| Compound | Space group | System | Method | Remark | Result |
|---|---|---|---|---|---|
| RuPdGa2 | P4/mmm | - | MS1 | - | formation enthalpy -0.56 eV atom⁻¹ |
| YScAg4 | C2/m | +0.5% biaxial strain parallel to (010) | SevenNet-0 (machine-learned potential) | - | lowest optical phonon frequency at Γ (imaginary shown as negative) 68.77 cm-1 |
| Hf2Zr3Cu | P4/mmm | - | HSE12s+SOC | - | density of states within about 0.2 eV of the Fermi energy 0.890 states/eV per atom |
| ScRhSe | F-43m | - | DFT (PBEsol) | - | isotropic aggregate VP 5.104 km s⁻¹; transverse wave speed cT in a polycrystalline solid 2.413 km s⁻¹; Debye characteristic temperature from elastic data 308.2 K |
| barium fluosilicate | R-3m | - | AM05 | - | theoretical electronic band gap 7.82 eV |
| LiCa2AsO | P4/mmm | - | r2SCAN meta-GGA | - | mean atomic volume 17.9 A^3/atom |
| CdSnBr6 | R-3 | - | HSE06 hybrid DFT | - | mean atomic volume 30.6 A^3/atom |
| alpha-elemental tin | - | - | PBEsol+D3(BJ) | - | density of states within about 0.2 eV of the Fermi energy 0.051 states/eV per atom |
| W2Ru3Ir3 | P-6m2 | - | SOGGA | - | mean atomic volume 14.0 A^3/atom |
| ordered TaMo1.5W0.5 | Cmmm | - | DFT (PBEsol) | - | density of states within about 0.4 eV of the Fermi energy 0.520 states/eV per atom; Voigt–Reuss–Hill shear modulus 117.1 GPa; E_Hill 306.3 GPa; maximum phonon frequency at Γ (simulation cell) 250.2 cm-1; mixing enthalpy with respect to Cmmm Ta5W and Cmmm Mo5W -144.9 meV atom⁻¹; VRH Poisson's ratio 0.308 |
| Ca3CoC4 | C2/m | +1% equibiaxial strain in (100), other strain components zero | HSE06 hybrid DFT | - | density of states within about 0.2 eV of the Fermi energy 0.210 states/eV per atom |
| ordered Hg0.5Zn0.5BeSSe | Cmm2 | - | r2SCAN meta-GGA | - | orientationally averaged effective hole mass (harmonic average) 0.368 mₑ; maximum phonon frequency at Γ (simulation cell) 511.2 cm-1; mixing enthalpy with respect to Cmm2 HgZn3S2Se2 and Cmm2 HgBe3S2Se2 1.321 meV atom⁻¹ |
| TaNbPt2S6Se2 | Cm | - | rVV10 | - | isotropic aggregate VP 3.572 km s⁻¹; transverse wave speed cT in a polycrystalline solid 2.055 km s⁻¹; Debye characteristic temperature from elastic data 248.7 K |
| ScZnAg2 | P4mm | - | r2SCAN meta-GGA | - | calculated density 7.627 g cm⁻³; avg. NN distance rNN 2.804 angstrom; lattice parameter along the a axis 3.341 angstrom; lattice parameter c 6.359 angstrom; ⟨dNN⟩ (Zn site, 14-fold coordination) 3.016 angstrom |
| Sr2ScNbO6 | C2/m | - | HSE06 hybrid DFT | - | theoretical minimum direct band gap 4.614 eV |
| KLi2PO3S | Cm | - | r2SCAN meta-GGA | doubtful | orientationally averaged effective hole mass (harmonic average) 2.959 mₑ |
| SrGa4O7 | C2/c | +1.5% uniaxial strain along [010] | r²SCAN+D3(BJ)-ATM | - | lowest optical phonon frequency at Γ (imaginary shown as negative) 73.65 cm-1; average ε∞ 3.111; mean long-wavelength refractive index 1.764 |
| BaAg2ZnSn | Imm2 | - | DFT (PBEsol) | - | mean atomic volume 23.9 A^3/atom |
| MgTiAu2Si2 | P-6m2 | lattice fixed to that of MgScAu2Si2 | DFT (PBEsol) | - | magnetic moment per atom 0.04 μB per atom |
| ordered NdNiGe0.5Si0.5 | P-6m2 | - | mBEEF | - | density of states within about 0.2 eV of the Fermi energy 1.841 states/eV per atom; spin polarization near the Fermi level 49.96 %; largest atomic spin magnetic moment 3.065 Bohr magnetons |
| ordered W0.75Mo0.25 | Pm-3n | - | HSEsol | - | theoretical electronic band gap 0.00 eV |
| BaCuInSi2 | I-4m2 | lattice fixed to that of BaCuAlSi2 | HSE06 hybrid DFT | - | density of states within about 0.2 eV of the Fermi energy 0.139 states/eV per atom |
| Si5C | I-4m2 | at a pressure of 5 GPa | DFT (PBEsol) | - | mean atomic volume 15.7 A^3/atom |
| germanium(II) sulfide | R-3m | - | DFT-LDA | without LO-TO splitting | highest Γ-point phonon frequency 340 cm-1 |